Calculated properties

* the reaction Ru(C6H6)(chd)* → Ru(cyclo[CCHCHCHCHCH])(chd)* + H* on Ru(10-15) precovered with 5.9 O per nm², 1.69 nm² cell, chd: 1,3-cyclohexadiene: harmonic transition-state theory on optB88-vdW//rev-vdW-DF2 (remark: the same calculation in rev-vdW-DF2 missed its lab check on clean surfaces' barriers; the layer rearranges into a higher form than its reference, and a lower one may exist; the search may have missed a lower arrangement of the layer; may be too fast, as any rise to the separated fragments isn't counted) log10 of the reactive sticking probability at 300 °C, assuming no blocking by the layer 0.0
* reaction AlH3(N(CH3)3)* → AlH2(N(CH3)3)* + H* on Mo(110) precovered with 2.9 (CH3)3CN per nm², in-plane cell area 1.75 nm²: harmonic transition-state theory on rev-vdW-DF2 (remark: this method missed its lab check on clean surfaces' barriers; may be too fast, as any rise to the separated fragments isn't counted) log10 of the reactive sticking probability at 300 °C, assuming no blocking by the layer 0.0
* reaction Ir(EtCp)(chd)* → Ir(EtCp)* + chd* on Ir(211) precovered with 5.5 H per nm², 1.82 nm² cell, chd: 1,3-cyclohexadiene: harmonic transition-state theory on RPBE//rev-vdW-DF2 (remark: DFT didn't follow the whole path; the saddle is mainly another motion than the bond's breaking; may be too fast, as any rise to the separated fragments isn't counted) log10 of the reactive sticking probability at 300 °C, assuming no blocking by the layer -15.8